Calculated properties

1. beta-silicon nitride, Mg substitutional on Si, charge -1, spin 1/2, about Cs symmetry, nucleus: Si with 4 N at 1.73 Å, 4.17 Å from the atom with the most spin, mean of 2 alike: DD-PBE0 on HSE06 geometries (remark: the isotropic part lacks core polarization) ²⁹Si isotropic hf coupling (A_xx + A_yy + A_zz)/3 0.91 MHz, ²⁹Si anisotropic HFCC A_aniso (A∥ = A_iso + 2A_aniso) -0.23 MHz
2. the reaction CH2C(CH)CCH* → CH2C(C)CCH* + H* on Ru/Si-terminated CsCl-type RuSi(110): optB88-vdW//rev-vdW-DF2 (remark: the same calculation in rev-vdW-DF2 missed its lab check; the surface itself rearranges) intrinsic activation energy of the surface step, from the adsorbed reactant 1.10 eV
3. a-InGaZnO4 model prepared by cooling at 3 K/ps, H atom (of a hydroxyl; nearest O at 0.963 and 2.81 Å; its O has Ga at 1.98 Å (which has 5 O), Ga at 2.04 Å (5 O), Zn at 2.40 Å (5 O)) at interstitial H (charge -1; as a hydroxyl; nearest metals Ga at 2.6 Å, Ga at 2.6 Å, Zn at 3.1 Å, Zn at 3.1 Å and Zn at 3.2 Å): LAK on r²SCAN geometries (remark: such values missed their lab check, which had only other elements; a learned potential made the glass; metals trap two of the electrons, and in HSE06 such forms are almost never as stable as charge +1; includes a lasting rearrangement of the glass) ²H C_Q 0.312 MHz, EFG asymmetry parameter η 0.04
4. reaction [Cu(H2O)6]²⁺ + C3H4N2 ⇌ [Cu(C3H4N2)(H2O)5]²⁺ + H2O in aqueous solution, ligand, in any protonation state: pyrazole: ωB97M-V/SMD//B3LYP-D4 with no outer waters (remark: this method missed its lab check; the method's mean absolute error on like measurements is 8.1 log units) common logarithm of the equilibrium binding constant at 25 °C 4.2, standard reaction free energy ΔG° at 25 °C -24.0 kJ/mol